DFT results

formula & system & functional & remark & bulk-referenced ionization potential (average of the two surfaces) [eV] \\
\hline
freestanding HfO$_{2}$ membrane with (011) faces and 16 cation layers, derived from the monoclinic P21/c polymorph & bare & r2SCAN+rVV10 & the same calculation in HSE06 missed its lab check; the k-mesh can miss a band edge & 6.36 \\
freestanding ZrO$_{2}$ membrane with (001) faces and 6 cation layers, derived from the monoclinic P21/c polymorph & with 2 NH3 taken up on each face per 27 Å² cell & one-shot HSE06 on r2SCAN+rVV10 orbitals and geometries & this method missed its lab check; sensitive to the arrangement of H; the k-mesh can miss a band edge & 5.39 \\
free-standing (100) slab of antipolar orthorhombic (Pbca) Hf$_{0.5}$Zr$_{0.5}$O$_{2}$ with 6 cation layers & indexed on a 10.0 × 5.2 × 5.1 Å cell, Hf and Zr in alternate planes, at -3% biaxial strain, bare & one-shot HSE06 on r2SCAN+rVV10 orbitals and geometries & this method missed its lab check; it may have no barrier to the lower form; only metastable; the k-mesh can miss a band edge & 8.89 \\